Simulation summary

Ga2TeSe (space group P3m1)
functional: DFT-LDA
remark: doubtful: the gap is so narrow that the bands may be inverted
mean electron mass: 0.09 m_e